1. NH2 adsorbed on bare NiAl(110), coverage 1.08 per nm², intact: r²SCAN+rVV10 shortest bond length between an N atom of the adsorbate and an Ni atom of the surface 2.02 angstrom, shortest bond length between an N atom of the adsorbate and an Al atom of the surface 1.91 angstrom, largest N-H bond length change upon adsorption -0.012 angstrom
2. amorphous indium zinc oxide with an atomic In:Zn ratio of 1:5, O atom (bonded to 2 In and 2 Zn; 2.62 Å from the defect) at interstitial H (charge -1; as a hydroxyl; nearest metals Zn at 2.4 Å, Zn at 2.5 Å, Zn at 2.5 Å, Zn at 2.5 Å and Zn at 2.6 Å): r2SCAN (remark: such values missed their lab check; a learned potential made the glass; it may ionize in a larger cell; metals trap two of the electrons, and in HSE06 such forms are almost never as stable as charge +1) ¹⁷O QCC (C_Q) 3.48 MHz, quadrupolar asymmetry 0.46
3. gas-phase reaction GaMe(OH)2 → GaMe(OH) + OH: CCSD(T)//PBE0-D3(BJ) (remark: not checked against measurements) bond strength as the dissociation enthalpy at T = 298 K 445.3 kJ mol⁻¹
4. rutile-phase TiO2 containing 2 Bi in place of Ti and 1 vacant O site per 16 formula units, lowest-energy arrangement identified, zero stress, space group Cm (No. 8), axes of the ideal rutile cell with a ≤ b: PBEsol (remark: not checked against measurements; the rutile cell can't hold a distortion that may lower it) a 4.635 angstrom, length of lattice vector b 4.635 angstrom, cell length c 3.026 angstrom, unit-cell volume per formula unit (V/Z) 32.50 Å^3, largest absolute difference between a cell angle and 90° 0.4 degrees
5. ionizing collision of an electron with a free CH2FCHF molecule producing C2H3F + F⁺ + 2e, parent molecule: 1,2-difluoroethyl radical: PBE0-D3(BJ)//ωB97X-D3(BJ) (remark: not checked against measurements) thermochemical threshold Eth(0 K) 19.52 eV
6. decomposition C2H6* → C2H5* + H* over Si-terminated IrSi(011), indexed with b < a < c: optB88-vdW//rev-vdW-DF2 (remark: not checked against measurements) energy of reaction with all species adsorbed separately -0.34 eV
7. non-crystalline HfO2 with 6.7 surface OH groups per square nanometer, reaction O-H* + RuCpEt(CO)2 → O-Ru(C5H5)(CO)2* + C2H6 (RuCpEt(CO)2 = dicarbonyl(cyclopentadienyl)(ethyl)ruthenium), supercell area 1.19 nm², p_gas = 10 Pa: transition-state theory on HSE06-D3(BJ)//r²SCAN+rVV10 (remark: r2SCAN+rVV10 missed its lab check on sticking probabilities; one patch of a glass that a learned potential made; with estimated vibrations) log10[k(250 °C)/s⁻¹] for the adsorbed precursor state reacting -4.5
8. reaction Ru(acac)2(CO)2* → Ru(acac)(CO)2* + acac* on Al-terminated RuAl(100), acac: acetylacetonate: harmonic transition-state theory on r²SCAN+rVV10//rev-vdW-DF2 (remark: the same calculation in rev-vdW-DF2 missed its lab check on barriers) 200 °C forward rate constant, log10(k/s⁻¹) 9.3, 300 °C forward rate constant, log10(k/s⁻¹) 10.3, 400 °C forward rate constant, log10(k/s⁻¹) 10.9, log10 of the reverse rate constant in s⁻¹ at 300 °C, per site at unit coverages -8.7, log10 of the probability of reaction per surface impingement from the gas at 300 °C 0.0
9. the gas-phase dissociative ionization e⁻ + SiH3(OPh) → SiH3⁺ + OPh + 2 e⁻: CCSD(T)//ωB97X-D3(BJ) (remark: not checked against measurements) thermochemical threshold Eth(0 K) 12.09 eV
10. beta-silicon nitride (space group No. 176), H interstitial defect paired with a Ge-for-Si substitution, charge -1, Cs symmetry, atom: the defect's H, with 1 N as neighbours: r2SCAN ωE (stiffest axis, all other atoms clamped) 3428 cm^-1, single-atom vibrational frequency along the axis of intermediate stiffness with all other atoms frozen 1053 cm^-1, Einstein-oscillator wavenumber ν̃_E for one atom vibrating along its axis of smallest force constant in an otherwise rigid lattice 475 cm^-1
11. amorphous In-Ga-Zn oxide (In:Ga:Zn = 2:1:2), O atom (bonded to 2 In, 1 Ga and 1 Zn at 1.87 to 2.26 Å), defect-free, quenched sample 3: LAK on r²SCAN geometries (remark: such values missed their lab check; a learned potential made the glass) ¹⁷O QCC (C_Q) 2.84 MHz
12. Rh self-diffusion along the coincidence interface of Rh(111) with bcc Ta(110), domain matching at 6:5 surface unit cells, 19.5° twist, Ta carrying strains of -0.4% and -2.4%: RPBE (remark: the same calculation in r2SCAN missed its lab check; an idealized interface; metastable, as the host can rebuild around the defect; the defect probably lies lower away from the interface) migration energy of the Rh self-interstitial atom (SIA) in the [-101] direction 0.68 eV, migration energy of the Rh self-interstitial atom (SIA) in the [1-21] direction 0.68 eV
13. MoB (space group I41/amd), r2SCAN structure: HSE06 average Fermi velocity 7.46 ×10⁵ m/s
14. clean Ru(0001), reaction [C4H9S]* + AlMe2(OiPr) → Me* + [C4H9S]AlMe(OiPr)* (AlMe2(OiPr) = isopropoxodimethylaluminium) at a full inhibitor layer of butanethiol (bound by BuSH → C4H9S* + ½ H2; 5.7 per nm²), less one molecule per cell,, 1.57 nm² supercell: r²SCAN+rVV10 (remark: not checked against measurements) reaction energy to the adsorbed products, relative to the separated reactants -1.31 eV
15. tantalum nitride (space group No. 187), substrate-free layer, 0.72 nm thick, parallel to the (0001) plane, 5-atomic-layer slab, Ta termination on both surfaces, ordered O overlayer adsorbed on the upper one at a coverage of 6.7 atoms/nm²: PBEsol on rescaled r²SCAN geometries (remark: a slightly lower magnetic state may exist) Fermi-level DOS normalized per conductor atom 0.509 states/(eV atom)
16. amorphous InGaZnO4 with a low mass density of 4.75 g cm⁻³, O atom (bonded to 2 In and 1 Ga at 1.93 to 2.10 Å), quenched, defect-free, sample ID 3: HSE06 on r²SCAN geometries (remark: such values missed their lab check; a learned potential made the glass) ¹⁷O QCC (C_Q) 5.69 MHz
17. Cl loss from adsorbed SiHCl3 to give SiHCl2* and Cl* on the Ni/Si termination of NiSi(111) in the presence of preadsorbed Si (2.6 atoms nm⁻²), surface cell area 1.16 nm²: harmonic transition-state theory on r²SCAN+rVV10//rev-vdW-DF2 (remark: the same calculation in rev-vdW-DF2 missed its lab check on clean surfaces' barriers) 200 °C forward rate constant, log10(k/s⁻¹) -1.0, 300 °C forward rate constant, log10(k/s⁻¹) 1.3, 400 °C forward rate constant, log10(k/s⁻¹) 3.0, log10 of the reverse rate constant in s⁻¹ at 300 °C, per site at unit coverages -5.9, log10 of the probability of reaction per surface impingement from the gas at 300 °C -11.4
18. NH2/OH/NH-terminated amorphous Si2N2O (1.7, 3.4 and 3.4 groups/nm², respectively), reaction OH* + BuSH → SBu* + H2O (BuSH = butanethiol), 1.18 nm² supercell: HSE06-D3(BJ)//r²SCAN+rVV10 (remark: not checked against measurements; its edge-sharing tetrahedra may be unusually reactive; one patch of a glass that a learned potential made; the slab has a lower form) reaction energy to the adsorbed products, relative to the separated reactants -0.53 eV, overall energy change of reaction from isolated reactants to isolated products 0.13 eV, energy of desorption of the volatile product 0.66 eV
19. amorphous mixed oxide of indium, gallium and zinc in the atomic proportions 1:2:1, Ga atom (with a share of the trapped electrons; neighbours O at 1.83, 1.90 and 1.91 Å; nearest metal In at 2.64 Å; 2.0 Å from the defect) at an O vacancy (charge 0; the missing O was bonded to 3 In and 1 Ga; nearest metals In at 1.3 Å, Ga at 2.0 Å, In at 2.4 Å, In at 2.5 Å and Zn at 3.1 Å): HSE06 ΔSCF on r²SCAN geometries (remark: not checked against measurements; a learned potential made the glass) EB(Ga 2p) − ⟨EB(Ga 2p, defect-free film)⟩ -0.11 eV
20. H-elimination step cyclo[CH(O)CH2CH2CHCHCH2CH2CH]* → cyclo[C(O)CH2CH2CHCHCH2CH2CH]* + H* on an Cu(111) slab: non-spin-polarized r²SCAN+rVV10//rev-vdW-DF2 (remark: the same calculation in rev-vdW-DF2 missed its lab check; these minima needn't be the lowest) intrinsic forward barrier from the minimum immediately before the transition state 0.410 eV, reverse activation barrier from the local minimum immediately after the transition state 0.847 eV
21. α-cristobalite SiO2(101) with 4.9 Q3 silanols (single Si-OH) per nm², reaction O-H* + InMe3 → O-InMe2* + CH4 (first ligand exchange), 1.63 nm² surface cell: r²SCAN+rVV10 zero-point vibrational energy (ZPVE) correction to the barrier height, measured from the adsorbed state -0.09 eV, change in the transition-state energy on including ZPE, versus separated reactants -0.05 eV, ΔZPE_ads before reaction 0.04 eV, zero-point energy correction to the reaction energy from the separated reactants to the separated products 0.04 eV
22. ligand substitution reaction [Bi(NH3)(H2O)7]³⁺ + NH3 → [Bi(NH3)2(H2O)6]³⁺ + H2O in water: ωB97M-V/SMD//B3LYP-D4 with 12 explicit outer waters plus a DLPNO-CCSD(T) correction found without them (remark: the same calculation in ωB97M-V/SMD missed its lab check; the method's mean absolute error on like measurements is 2.3 log units) log₁₀ K_bind (25 °C) 2.7
23. shorted parallel-plate capacitor made of (0001)-oriented WZ AlN and (001)-oriented, cobalt-terminated CoSi2 electrodes, t = 8 cation planes, CoSi2 (C1, fluorite) strained to film, abrupt, single-domain: r²SCAN+rVV10 (remark: not checked against measurements; an electrode reconstructed) out-of-plane E-field in the film (negative if depolarizing) -8.2 MV/cm
24. Si-terminated C54-TiSi2(111) with one outermost-layer Si atom replaced by Hf, off-site relaxation of Hf, indices for a cell with a < b < c: BEEF-vdW on rescaled rev-vdW-DF2 geometries (remark: the same calculation in rev-vdW-DF2 missed its lab check on pure metals; the clean surface is partly reconstructed) substitution energy of Hf for Si relative to bulk Hf and bulk Si 1.16 eV, segregation energy relative to the equivalent site 4.4 Å below the surface (negative if this site is favored) -0.09 eV
25. decomposition SiHCl* → SiH* + Cl* over Si-terminated PtSi(011), indexed with b < a < c: RPBE//rev-vdW-DF2 (remark: not checked against measurements) energy of reaction with all species adsorbed separately -0.37 eV
26. gas-phase reaction ZnMe(OMe) → Zn(OMe) + Me: r²SCAN-D4//PBE0-D3(BJ) (remark: the same calculation in ωB97M-V missed its lab check) bond strength as the dissociation enthalpy at T = 298 K 293.2 kJ mol⁻¹
27. gas-phase dissociative ionization e⁻ + BEtCl → BEt⁺ (rearranged) + Cl + 2 e⁻: PBE0-D3(BJ)//ωB97X-D3(BJ) (remark: not checked against measurements) thermochemical threshold Eth(0 K) 12.57 eV
28. 3C-SiC crystal (F-43m) with 1.5×10²¹ gallium atoms per cubic centimeter incorporated on 3.12% of its carbon sites, periodic dopants in charge state q = 0, undoped lattice parameters from r2SCAN, w/o SOC: LAK on r²SCAN geometries (remark: not checked against measurements) mag. moment/dopant 1 μB, Ga local moment 0.25 μB, magnetic moment μNN on the neighbors of Ga 0.16 μB
29. amorphous indium gallium oxide with an atomic In:Ga ratio of 3:1, O atom (neighbours In at 2.11 Å (which has 4 O), In at 2.19 Å (6 O), In at 2.27 Å (6 O), In at 2.45 Å (5 O); 2.59 Å from the defect) at an O vacancy (charge +2; the missing O was bonded to 3 In; nearest metals In at 2.3 Å, In at 2.5 Å, In at 2.6 Å, In at 2.6 Å and Ga at 3.5 Å): LAK on r²SCAN geometries (remark: such values missed their lab check; a learned potential made the glass) ¹⁷O QCC (C_Q) -3.99 MHz, quadrupolar asymmetry 0.45
30. gas-phase dissociative electron attachment e⁻ + InMe2F → InMe2 + F⁻: B2GP-PLYP-D3(BJ)//ωB97X-D3(BJ) (remark: not checked against measurements) thermochemical threshold Eth(0 K) 1.83 eV
31. clean Mo(110), reaction [C6H5N]H* + Mo(NMe2)4 → [C6H5N]Mo(NMe2)3* + HNMe2 (Mo(NMe2)4 = tetrakis(dimethylamido)molybdenum) at a full inhibitor layer of aniline (bound by aniline → C6H6N* + ½ H2; 2.6 per nm²), less one molecule per cell,, 1.54 nm² supercell: r²SCAN+rVV10 (remark: an unconfirmed saddle) QTAIM charge of the reacting H atom at the transition state 0.48 e, QTAIM charge of the reacting Mo atom at the transition state 1.86 e
32. gaseous SnMeBr3⁻, doublet, anion of: tribromo(methyl)tin: ωB97X-D3(BJ) Sn–C separation 2.147 angstrom, shortest center-to-ligand Sn-Br distance 2.635 angstrom, longest Sn(center)–Br(ligand) distance 2.653 angstrom, smallest angle subtended at tin by two bonded bromine atoms 117 degrees, widest Br–Sn–Br angle 121 degrees, minimum bond angle θ(Br–Sn–C) 95 degrees